DFT results

| Crystal | Space group | Case | Theory | Remark | ⁶⁹Ga isotropic hyperfine coupling [MHz] | Anisotropic part (A∥ − a<sub>iso</sub>)/2 of the ⁶⁹Ga hyperfine interaction [MHz] |
|---|---|---|---|---|---|---|
| wurtzite GaN | P63mc | As on N's site next to B on Ga's site, charge +1, spin 1/2, about Cs symmetry, nucleus: Ga with 3 N at 1.92 to 1.93 Å and 1 As at 2.31 Å, 2.31 Å from the atom with the most spin | r2SCAN on HSE06 geometries | the isotropic part lacks core polarization; in a test radical the isotropic part was over 25% off the all-electron value | -40.1 | 4.03 |